Computed values

At the DFT (PBEsol) level, W2Pt2AlCu [No. 11] (superlattice period 2 + 2) shows an E_f of -0.3 eV per atom. According to r2SCAN meta-GGA, Y4AlGaSn4 [No. 59] (superlattice period 2 + 2) has an E_f of -0.7 eV per atom. Measurements on PtAl (P213) find a formation enthalpy of -47.95 kcal/mol (298 K). According to PET-MAD-S 1.6 (machine-learned potential), B2 PtAl [Pm-3m] has an E_f of -1.0 eV per atom. According to BEEF-vdW, KNaNb2O6 (sodium potassium niobate) [No. 123] (superlattice period 1 + 1) (remark: doubtful: it includes the strain energy of another functional's geometry) has an E_f of -2.5 eV per atom.